DFT results

When NaLiBeF4 (Pnma) is calculated with r2SCAN, the phonon contribution to the Helmholtz free energy (T = 50 K) is 66 meV/atom, the phonon contribution to the Helmholtz free energy (T = 100 K) is 64 meV/atom, the phonon contribution to the Helmholtz free energy (T = 200 K) is 55 meV/atom, the phonon contribution to the Helmholtz free energy (T = 298 K) is 38 meV/atom, the phonon contribution to the Helmholtz free energy (T = 600 K) is -51 meV/atom and the phonon contribution to the Helmholtz free energy (T = 1000 K) is -224 meV/atom. We ran r2SCAN on Zr5CuSb3 (P6_3/mcm, #193) and found that its phonon contribution to the Helmholtz free energy (T = 50 K) is 28 meV/atom, its phonon contribution to the Helmholtz free energy (T = 100 K) is 24 meV/atom, its phonon contribution to the Helmholtz free energy (T = 200 K) is 4 meV/atom, its phonon contribution to the Helmholtz free energy (T = 298 K) is -27 meV/atom, its phonon contribution to the Helmholtz free energy (T = 600 K) is -165 meV/atom and its phonon contribution to the Helmholtz free energy (T = 1000 K) is -408 meV/atom. When CsY(SeO3)2 (Pa-3) is calculated with r2SCAN, the phonon contribution to the Helmholtz free energy (T = 50 K) is 58 meV/atom, the phonon contribution to the Helmholtz free energy (T = 100 K) is 54 meV/atom, the phonon contribution to the Helmholtz free energy (T = 200 K) is 39 meV/atom, the phonon contribution to the Helmholtz free energy (T = 298 K) is 15 meV/atom, the phonon contribution to the Helmholtz free energy (T = 600 K) is -96 meV/atom and the phonon contribution to the Helmholtz free energy (T = 1000 K) is -298 meV/atom. When HgCd2Te2Se (Cmc2_1, #36) is calculated with r2SCAN+rVV10, the phonon contribution to the Helmholtz free energy (T = 50 K) is 16 meV/atom, the phonon contribution to the Helmholtz free energy (T = 100 K) is 7 meV/atom, the phonon contribution to the Helmholtz free energy (T = 200 K) is -27 meV/atom, the phonon contribution to the Helmholtz free energy (T = 298 K) is -72 meV/atom, the phonon contribution to the Helmholtz free energy (T = 600 K) is -254 meV/atom and the phonon contribution to the Helmholtz free energy (T = 1000 K) is -556 meV/atom.